First-principles data

Crystal  Space group  System  Functional  Remark  Result
ordered Sc0.375In0.375Ga0.25N  P2/m, #10  -2.4% equibiaxial strain in (010)  PBEsol  without LO-TO splitting  top optical phonon 657 cm⁻¹
Cs2CdZnF6  Fm-3m  -  PBEsol  -  volume 16.2 Å³ per atom
InGaAlN3  P3m1, #156  under an applied pressure of 10 GPa  HSE06  -  calculated band gap 2.14 eV
ordered In0.6Ga0.2Al0.2As  R3m, #160  -  vdW-DF-cx  -  calculated band gap 0.00 eV
wurtzite AlN  P63mc  +0.75% shear strain between [0001] and [1-100]  r2SCAN  -  mean distance to the nearest neighbour 1.886 Å; shortest distance from Al to its first shell of neighbours 1.885 Å; longest distance from Al to its first shell of neighbours 1.899 Å
YSc3O8  Cm  -  r2SCAN+D3(BJ)-ATM  -  calculated band gap 4.01 eV
ordered CGe0.4Si0.6  Imm2, #44  -  PET-MAD-S 1.6 (machine-learned potential)  -  energy of formation 0.68 eV per atom
BaSrAgBi  F-43m, #216  -  AM05  -  volume 33.7 Å³ per atom
TiSi2C3  I-4m2  +1.5% uniaxial strain along [001]  r2SCAN  -  energy relative to the unstrained cell 2.101 meV/atom; uniaxial stress, positive in tension 4.114 GPa
Mg2CuGaSe4  I-42m  +1.6% uniaxial strain along [110]  HLE17  -  calculated smallest direct gap 1.782 eV
ZrFeIrIn  F-43m  -  HSE06  -  volume 16.2 Å³ per atom
BeCdSi2P4  I-4, #82  -  PET-MAD-S 1.6 (machine-learned potential)  -  elastic constant C44 64.00 GPa; Poisson's ratio (Hill average) 0.254; longitudinal speed of sound in a polycrystal 6.790 km/s; transverse speed of sound in a polycrystal 3.897 km/s; elastic Debye temperature 483.1 K
ordered AlP0.25As0.75  Pmm2, #25  -  PBEsol  doubtful  mean electronic relative permittivity 9.264; mean lattice thermal conductivity at 300 K 43.03 W/(m K); mean lattice thermal conductivity at 300 K with a single isotope of each element 43.03 W/(m K); long-wavelength refractive index (mean over directions) 3.044
YScAuAg  F-43m, #216  -  r2SCAN  -  energy of formation -0.60 eV per atom
AlGeTe3  P-31m, #162  -  LDA  -  mean electron mass 0.36 electron masses
MgNiO2  I41/amd, #141  -  LDA  not the ground state  net moment 0.24 μB per atom